r2SCAN gives ZnCoRuGe (F-43m) a density of states within about 0.4 eV of the Fermi energy of 0.390 states/eV per atom.